Calculated properties

With SOGGA, we obtain for the neutral Ta_Mo defect (site 1 of 3) in Ta₃Mo₃C₄ [#99] (40-atom cell) a DOS within ~0.4 eV of EF of 0.478 states/eV per atom.
Calculations on Ag2CuSn [P4/mmm] with PBEsol yield a DOS within ~0.4 eV of EF of 0.309 states/eV per atom.
With HSEsol, we obtain for the neutral V_Cu defect in CuFe₂Ge₂ [#51] (30-atom cell) a DOS within ~0.4 eV of EF of 0.294 states/eV per atom, a spin polarisation near the Fermi level of -20.58 %, a net magnetic moment of the simulation cell (spin only) of 28.96 μ_B and a largest on-site spin moment of 2.752 μ_B.
With HSE06, we obtain for the W_Mo defect in MoCu₂Al₆ [#164] (1 in 4) a DOS within ~0.4 eV of EF of 0.300 states/eV per atom.
Calculations on the Bi_Se defect in ordered PdSe₀.₅S₁.₅ [#4] (1 in 4) with r2SCAN+rVV10 yield a DOS within ~0.4 eV of EF of 0.242 states/eV per atom.
With HSE06, we obtain for V3GaN [Cmcm] a DOS within ~0.4 eV of EF of 0.473 states/eV per atom.
Calculations on the Hg_Al defect (next to 9 Al and 3 Mo) in MoAl₅ [#167] (1 in 40) with GAM yield a DOS within ~0.4 eV of EF of 0.248 states/eV per atom.
With optB88-vdW, we obtain for the Si_Sn defect in SnGe₅ [#11] (1 in 8) a DOS within ~0.4 eV of EF of 0.073 states/eV per atom.
With PBEsol, we obtain for the neutral Bᵢ defect in ordered BaMg₂In₁.₅Ga₀.₅ [#115] (30-atom cell) (remark: doubtful: it relaxed to a cell whose proportions differ from the given one's by over 8%) a DOS within ~0.4 eV of EF of 0.566 states/eV per atom.
Calculations on MgZrIrCo [#216] with PBEsol yield a DOS within ~0.4 eV of EF of 0.437 states/eV per atom.
Calculations on ZrCrNi₄ [#216] with rev-vdW-DF2 (remark: not the ground state) yield a DOS within ~0.4 eV of EF of 1.033 states/eV per atom, a spin polarisation near the Fermi level of 11.82 % and a largest on-site spin moment of 3.247 μ_B.
Calculations on MgNi₂Si₂ [#139] with r2SCAN+rVV10 yield a DOS within ~0.4 eV of EF of 0.459 states/eV per atom.
Calculations on the neutral V_Zn defect (site 4 of 5) in Y₂NiZn₇ [#115] (30-atom cell) with r²SCAN yield a DOS within ~0.4 eV of EF of 0.561 states/eV per atom.
Calculations on the neutral Ag_Al defect (site 4 of 4) in Ag₅CuAl₄ [#6] (40-atom cell) with PBEsol yield a DOS within ~0.4 eV of EF of 0.261 states/eV per atom.
Calculations on Hf₃BSe₃ [#11] with r²SCAN yield a DOS within ~0.4 eV of EF of 0.226 states/eV per atom.
With SCAN+rVV10, we obtain for Ge substituting for Ga in Zr5Ga2C3 [C2/m] (1 in 6) a DOS within ~0.4 eV of EF of 0.277 states/eV per atom.